The removal of one surface atom as GeCl2(g) on Ge(111), with one H on each top Ge atom, after replacing 4.8 H per nm² by Cl (1.25 nm² cell) was studied in rev-vdW-DF2//r2SCAN+rVV10 (remark: not checked against measurements; an upper bound), where its removal energy at the easiest site found, with any ligands taken from the surface equals 2.89 eV.